Within PBEsol, Al4InSb5 (space group #119) (-0.8% biaxial strain in the (001) plane) is found to have an atomic volume of 29.9 Å^3/atom. Within PBEsol, Cu2AgI4 (space group #111) is found to have a calculated band gap of 0.00 eV. Within MS-PBEl, Mo2Ge (space group #162) (remark: doubtful: it relaxed to a cell whose proportions differ from the given one's by over 8%) is found to have an E_form of 0.42 eV atom⁻¹. Within optB88-vdW, MoTiNb2 (space group #225) is found to have an atomic volume of 17.1 Å^3/atom. Ga4AgZnRh6 (space group #139) was studied in r2SCAN, where its density of states within about 0.4 eV of the Fermi energy equals 0.325 states/eV per atom, its maximum zone-centre vibrational frequency of the computational cell equals 249.6 cm-1 and its mixing enthalpy with respect to P4/mmm Rh3ZnGa2 and P4/mmm Rh3AgGa2 equals 19.19 meV per atom. Within LDA, SnZnS2 (space group #26) (remark: doubtful: it includes the strain energy of another functional's geometry) is found to have an E_form of -0.49 eV atom⁻¹. Within r2SCAN, HfSi (space group #194) is found to have a ρλ along the c-axis of 35.71 10⁻¹⁶ Ω m² and a relative energy vs. the Cmcm polymorph of 642.3 meV per atom. ScWB2 (space group Amm2) was studied in SevenNet-l3i5 (machine-learned potential), where its atomic volume equals 11.4 Å^3/atom. Within PBEsol, ZnAu2CaSr (space group #44) (+1% uniaxial strain along [001]) is found to have a lowest zone-center optical phonon frequency (negative if imaginary) of 56.63 cm-1. Within MACE-MPA-0 (machine-learned potential), Sn3Rh3Zr3Li2Na (space group #44) is found to have a polycrystalline transverse sound velocity of 2.730 km/s and a Debye temperature from elastic constants of 351.4 K. Cd2Ag4Si2SeS7 (space group #6) was studied in r2SCAN, where its hole effective mass m_h* harmonically averaged over directions equals 0.790 m_0, its maximum zone-centre vibrational frequency of the computational cell equals 510.8 cm-1 and its mixing enthalpy with respect to Pmn21 Ag2CdSiS4 and Pmn21 Ag2CdSiSe4 equals 3.142 meV per atom. SnAgSb (space group #216) (+2.25% uniaxial strain along [001]) was studied in PET-OMat-S+D3(BJ) (machine-learned potential), where its atomic volume equals 25.8 Å^3/atom. Ni2ReTi3 (space group #123) (+1.5% uniaxial strain along [100]) was studied in r2SCAN (remark: without LO-TO splitting), where its highest-frequency Γ mode without LO–TO splitting equals 316 cm-1. Within HSE06, CuHg2GaTeS3 (space group Cm) is found to have a calculated band gap of 0.86 eV. Within HSE06, KCuS (space group Cmcm) is found to have an electron band mass of 0.24 m_0. ZnLaSi (space group #129) (on the lattice of LaZnAl) was studied in HSE06, where its calculated band gap equals 0.00 eV.